Nb2CoB2 (space group P4/mbm) | DFT (r2SCAN) | optical dielectric constant (real part, 633 nm) 6.4 | imaginary part of the dielectric constant at a wavelength of 633 nm 24